Calculated properties

## bare Co(0001), C atom (bonded to H, 2 C and Pt) of intact adsorbed Pt(MeCp)Me3, coverage 1.19 per nm²
RPBE ΔSCF on r2SCAN+rVV10 geometries results
remark: not checked against measurements; at best metastable, as a reacted form is lower
core-level C 1s binding-energy shift (relative to C bonded to H, 2 C and Pt in gaseous Pt(MeCp)Me3, 1.43, 1.43 and 2.33 Å from its heavy neighbours, after adding the adsorbate-free surface's work function): -0.35 eV

## clean β-Si3N4(10-10) slab, C atom (in C5H7O2; bonded to O and 2 C; one of 2 alike) of reacted acetylacetone (enol) (split into C5H7O2 (on Si) and H (on N)), adsorbed at an areal density of 0.76/nm²
r2SCAN ΔSCF on r2SCAN+rVV10 geometries results
remark: not checked against measurements; other products may be lower; less sure, as electrons probably drifted into a level that the hole pulls down
ΔE_B C 1s vs. gas-phase Hacac C bonded to O and 2 C (C–O 1.25 Å, C–C 1.43–1.50 Å): -0.46 eV
final-state (screening) part of the C 1s shift (relative to C bonded to O and 2 C in gaseous Hacac, C-O 1.25 Å, C-C 1.43 to 1.50 Å): -3.15 eV

## OH-terminated m-HfO2(-111) (terminal OH: 2.3 nm⁻², bridging OH: 2.3 nm⁻²), C atom (in C9H23HfN3; bonded to 3 H and C; one of 3 alike) of the adsorbed product of the step O-Hf(NEtMe)3* + O → O-Hf(NEtMe)2(NMeCHMe)* + OH (earlier: Hf(NEtMe)4 binds at O-H and loses NEtMe as HNEtMe), adsorbed at an areal density of 0.76/nm²
PBEsol ΔSCF on r2SCAN+rVV10 geometries results
remark: not checked against measurements; the product may have lower forms
C 1s BE shift referenced to C attached to 3 H and one C in TEMAHf vapor: -0.39 eV

## bare α-Al2O3 (0001) substrate, C atom (bonded to H, 2 C and Co; one of 5 alike) of intact adsorbed CoCp(CO)2, adsorbed at an areal density of 0.73/nm²
HSE06 ΔSCF on r2SCAN+rVV10 geometries results
remark: not checked against measurements
core-level C 1s binding-energy shift (relative to C bonded to H, 2 C and Co in gaseous CoCp(CO)2): 0.01 eV

## hydroxyl-covered monoclinic ZrO2(001) with a bridging OH density of 7.5 × 10¹⁴ cm⁻², C atom (in C12H29N3Ta; bonded to N and 3 C) of the adsorbed product of the step O-H* + Ta(NtBu)(NEt2)3 → O-Ta(NtBu)(NEt2)2* + HNEt2, adsorbed at an areal density of 0.93/nm²
HSE06 ΔSCF on r2SCAN+rVV10 geometries results
remark: not checked against measurements; the product may have lower forms
core-level C 1s binding-energy shift (relative to C bonded to N and 3 C in gaseous Ta(NtBu)(NEt2)3): -0.28 eV

## bare (111)-oriented iridium surface, C atom (bonded to 3 H and N; one of 4 alike) of intact adsorbed Zr(NEtMe)4, adsorbed at an areal density of 0.63/nm²
r2SCAN ΔSCF on r2SCAN+rVV10 geometries results
remark: not checked against measurements
core-level C 1s binding-energy shift (relative to C bonded to 3 H and N in gaseous Zr(NEtMe)4, a mean over 4 such atoms, after adding the adsorbate-free surface's work function): -0.67 eV
initial-state part of the C 1s shift (relative to C bonded to 3 H and N in gaseous Zr(NEtMe)4, a mean over 4 such atoms, after adding the adsorbate-free surface's work function): 1.42 eV
final-state (screening) part of the C 1s shift (relative to C bonded to 3 H and N in gaseous Zr(NEtMe)4, a mean over 4 such atoms, after adding the adsorbate-free surface's work function): -2.09 eV

## bare (110)-oriented tungsten surface, C atom (bonded to 2 H and 2 C; one of 2 alike) of intact adsorbed BuOH, adsorbed at an areal density of 0.88/nm²
PBEsol ΔSCF on r2SCAN+rVV10 geometries results
remark: not checked against measurements
core-level C 1s binding-energy shift (relative to C bonded to 2 H and 2 C in gaseous BuOH, a mean over 2 such atoms, after adding the adsorbate-free surface's work function): -0.57 eV

## adsorbate-free (100) surface of Si0.5Ge0.5 with p(2×2)-ordered tilted dimers, C atom (in CH3; bonded to 3 H, and to Si of the surface) of reacted AlMe2(OiPr) (split into C4H10AlO (on Ge and Si) and CH3 (on Si)), adsorbed at an areal density of 0.82/nm²
r2SCAN ΔSCF on r2SCAN+rVV10 geometries results
remark: not checked against measurements; one random arrangement of the alloy; other products may be lower
ΔE_B(C 1s) relative to gaseous Me2AlOiPr (reference C bound to 3 H and Al): -0.63 eV
initial-state part of the C 1s shift (relative to C bonded to 3 H and Al in gaseous AlMe2(OiPr)): 1.41 eV
final-state (screening) part of the C 1s shift relative to C bonded to 3 H and Al in gaseous AlMe2(OiPr): -2.04 eV

## α-cristobalite SiO2(101) with 4.9 single silanols per nm², C atom (in C10H25HfN2O; bonded to 3 H and N; C-N 1.45 Å) of the adsorbed product of the step O-Hf(NEtMe)3* + tBuOH → O-Hf(NEtMe)2(OtBu)* + HNEtMe (earlier: Hf(NEtMe)4 binds at O-H and loses NEtMe as HNEtMe), coverage 0.61 per nm²
HSE06 ΔSCF on r2SCAN+rVV10 geometries results
remark: not checked against measurements; the product may have lower forms
core-level C 1s binding-energy shift relative to C bonded to 3 H and N in gaseous Hf(NEtMe)4, a mean over 4 such atoms: 0.13 eV

## ordered Hf0.5Zr0.5O2 in Pc, Ta-on-Hf substitution adjacent to a C-on-O substitution, polar orthorhombic phase, Hf and Zr in alternate (001) planes, charge -1, on the O site with 2 Hf at 2.12 to 2.24 Å and 2 Zr at 2.15 to 2.26 Å, atom: C with 1 Ta at 1.94 Å, 2 Zr at 2.15 to 2.22 Å and 1 Hf at 2.22 Å, part of the defect
r2SCAN ΔSCF results
remark: such values missed their lab check
C 1s core-level shift with respect to C_O in the -2 charge state: 0.67 eV
initial-state component of the C 1s XPS chemical shift, referenced to carbon substituting for oxygen in the -2 charge state: 0.65 eV
final-state contribution to the C 1s core-level shift relative to C on the O site in charge state -2: 0.02 eV

## bare cubic TaN(100), distorted, C atom (bonded to 2 H and 2 C; 2.9 Å above the adsorbate-free surface's top heavy atom) of intact adsorbed Ru(EtCp)2, coverage 0.65 per nm²
PBEsol ΔSCF on r2SCAN+rVV10 geometries results
remark: not checked against measurements; the thin slab distorts; the surface is metastable, as it has a lower form; a lower magnetic state wasn't used; partly dissociated, with a bond stretched by over 18%; the slab is probably too thin, so it may be 0.4 eV off; a bond of the surface opens
core-level C 1s binding-energy shift (relative to C bonded to 2 H and 2 C in gaseous Ru(EtCp)2, after adding the adsorbate-free surface's work function): -1.58 eV

## clean anatase TiO2(101), C atom (bonded to 2 F and 2 C; one of 4 alike) of intact adsorbed octafluorocyclobutane, adsorbed at an areal density of 0.86/nm²
HSE06 ΔSCF on r2SCAN+rVV10 geometries results
remark: not checked against measurements
core-level C 1s binding-energy shift (relative to C bonded to 2 F and 2 C in gaseous C4F8): -0.67 eV

## clean Cu2O(111), C atom (bonded to H, 2 C and Ru, and to Cu of the surface; one of 2 alike) of intact adsorbed Ru(EtCp)2, adsorbed at an areal density of 0.81/nm²
HSE06 ΔSCF on r2SCAN+rVV10 geometries results
remark: not checked against measurements; another termination may be more stable; the surface is metastable, as it has a lower form
core-level C 1s binding-energy shift (relative to C bonded to H, 2 C and Ru in gaseous Ru(EtCp)2, a mean over 2 such atoms): 0.43 eV

## SiO2-covered 4H-SiC(1-100), C atom (bonded to 1 C at 1.56 Å and 3 Si at 1.90 to 1.95 Å; bonded to the added C; 1.1 Å into the 4H-SiC from the interface) at interstitial C (charge -1; spin moment 1 μB; 0.9 Å into the 4H-SiC from the interface) in a stack
r2SCAN ΔSCF on HSE06 geometries results
remark: atoms' shifts narrowly missed their lab check; one small model of the interface; the mean of any spin-split line; includes a wider rearrangement of the stack; atoms move off their sites
ΔBE(C 1s) vs. the interior average of defect-free 4H-SiC: 0.30 eV

## hydroxylated bixbyite In2O3(111) surface with 3.4 bridging OH groups per nm², C atom (in C4H10Ga; bonded to 3 H and C; one of 2 alike) of the adsorbed product of the step O-H* + GaEt3 → O-GaEt2* + C2H6, adsorbed at an areal density of 0.56/nm²
HSE06 ΔSCF on r2SCAN+rVV10 geometries results
remark: not checked against measurements; the product may have lower forms
C 1s core-level shift with respect to C bound to 3 H and one C in gas-phase triethylgallium: -1.53 eV

## bare (111)-oriented aluminum surface, C atom (bonded to 3 H and N; C-N 1.47 Å; one of 4 alike) of intact adsorbed Sn(NMe2)4, adsorbed at an areal density of 0.91/nm²
r2SCAN ΔSCF on r2SCAN+rVV10 geometries results
remark: not checked against measurements; partly dissociated, with a bond stretched by over 18%; at best metastable, as a reacted form is lower
vacuum-referenced C 1s binding-energy shift (using the adsorbate-free surface work function) relative to C bonded to 3 H and N in gaseous Sn(NMe2)4: -1.52 eV
C 1s initial-state CLS (vs. C bonded to 3 H and N in gas-phase TDMASn, adsorbate-free surface work function added): 0.51 eV
final-state (screening) part of the C 1s shift (relative to C bonded to 3 H and N in gaseous Sn(NMe2)4, after adding the adsorbate-free surface's work function): -2.03 eV

## Si(100)-2×1 surface saturated with H–Si–Si–OH dimers, all oriented the same way within a row, C atom (bonded to 3 H and C; one of 4 alike) of intact adsorbed Hf(NEtMe)4, adsorbed at an areal density of 0.42/nm²
PBEsol ΔSCF on r2SCAN+rVV10 geometries results
remark: not checked against measurements; the surface is metastable, as it has a lower form; at best metastable, as a reacted form is lower
C 1s BE shift referenced to C attached to 3 H and one C in TEMAHf vapor: -0.63 eV

## bare (111)-oriented palladium surface, C atom (bonded to 3 H and N; one of 4 alike) of intact adsorbed SiMe2(NMe2)2, adsorbed at an areal density of 0.95/nm²
PBEsol ΔSCF on r2SCAN+rVV10 geometries results
remark: not checked against measurements
vacuum-referenced C 1s binding-energy shift (work function of the adsorbate-free surface added) vs. gas-phase SiMe2(NMe2)2 (C bonded to 3 H and N): -0.30 eV

## bare (0001)-oriented ruthenium surface, C atom (in C7H9Ru; bonded to 3 C and Ru) of the adsorbed product of the step Ru(EtCp)2 → Ru(EtCp)* + EtCp*, adsorbed at an areal density of 0.99/nm²
r2SCAN ΔSCF on r2SCAN+rVV10 geometries results
remark: not checked against measurements; the product may have lower forms
core-level C 1s binding-energy shift (relative to C bonded to 3 C and Ru in gaseous Ru(EtCp)2, after adding the adsorbate-free surface's work function): -0.34 eV
initial-state part of the C 1s shift (relative to C bonded to 3 C and Ru in gaseous Ru(EtCp)2, after adding the adsorbate-free surface's work function): 1.77 eV
final-state (screening) part of the C 1s shift (relative to C bonded to 3 C and Ru in gaseous Ru(EtCp)2, after adding the adsorbate-free surface's work function): -2.11 eV

## bare (110)-oriented molybdenum surface, C atom (bonded to 3 H and N) of intact adsorbed MeNH2, adsorbed at an areal density of 0.89/nm²
r2SCAN ΔSCF on r2SCAN+rVV10 geometries results
remark: not checked against measurements
core-level C 1s binding-energy shift (relative to C bonded to 3 H and N in gaseous MeNH2, after adding the adsorbate-free surface's work function): -0.99 eV
initial-state part of the C 1s shift (relative to C bonded to 3 H and N in gaseous MeNH2, after adding the adsorbate-free surface's work function): 1.62 eV
final-state (screening) part of the C 1s shift (relative to C bonded to 3 H and N in gaseous MeNH2, after adding the adsorbate-free surface's work function): -2.61 eV

## bare (111)-oriented platinum surface, C atom (bonded to H, 2 C and Hf; one of 5 alike) of intact adsorbed HfCp(NMe2)3, adsorbed at an areal density of 0.94/nm²
RPBE ΔSCF on r2SCAN+rVV10 geometries results
remark: not checked against measurements; the hole is probably overscreened in this small cell; a charge-transfer final state, so the main line may lie higher
core-level C 1s binding-energy shift (relative to C bonded to H, 2 C and Hf in gaseous HfCp(NMe2)3, after adding the adsorbate-free surface's work function): 0.78 eV

## bare RuAl(110), C atom (bonded to 3 H and Si; one of 3 alike) of intact adsorbed SiMe3(OH), coverage 1.00 per nm²
RPBE ΔSCF on r2SCAN+rVV10 geometries results
remark: not checked against measurements; the hole is probably overscreened in this small cell; a charge-transfer final state, so the main line may lie higher
core-level C 1s binding-energy shift (relative to C bonded to 3 H and Si in gaseous SiMe3(OH), after adding the adsorbate-free surface's work function): -0.04 eV

## bare (111)-oriented copper surface, C atom (in C11H10Co2O5; bonded to H, C and 2 Co) of the adsorbed product of the step CCTBA → CO* + C11H10Co2O5* (CCTBA dissociates at its Co-C bond), adsorbed at an areal density of 1.14/nm²
r2SCAN ΔSCF on r2SCAN+rVV10 geometries results
remark: not checked against measurements; the product may have lower forms
core-level C 1s binding-energy shift (relative to C bonded to H, C and 2 Co in gaseous CCTBA, after adding the adsorbate-free surface's work function): -1.56 eV
initial-state part of the C 1s shift (relative to C bonded to H, C and 2 Co in gaseous CCTBA, after adding the adsorbate-free surface's work function): 0.33 eV
final-state (screening) part of the C 1s shift (relative to C bonded to H, C and 2 Co in gaseous CCTBA, after adding the adsorbate-free surface's work function): -1.89 eV

## bare (111)-oriented rhodium surface, C atom (bonded to 2 H and 2 C) of intact adsorbed CpH, adsorbed at an areal density of 1.01/nm²
r2SCAN ΔSCF on r2SCAN+rVV10 geometries results
remark: not checked against measurements
core-level C 1s binding-energy shift (relative to C bonded to 2 H and 2 C in gaseous CpH, after adding the adsorbate-free surface's work function): -1.59 eV
initial-state part of the C 1s shift (relative to C bonded to 2 H and 2 C in gaseous CpH, after adding the adsorbate-free surface's work function): 1.22 eV
final-state (screening) part of the C 1s shift (relative to C bonded to 2 H and 2 C in gaseous CpH, after adding the adsorbate-free surface's work function): -2.81 eV